r²SCAN+rVV10 gives a free-standing (110) film of 6 cation layers cut from anatase (I41/amd) TiO2 (bare) (remark: not checked against measurements) a surface stress along the cell's 5.34 Å edge (positive if tensile) of -1.47 N/m, a surface stress perpendicular to the cell's 5.34 Å edge (positive if tensile) of 0.65 N/m and a magnitude of the shear surface stress along the cell's 5.34 Å edge of 0.76 N/m.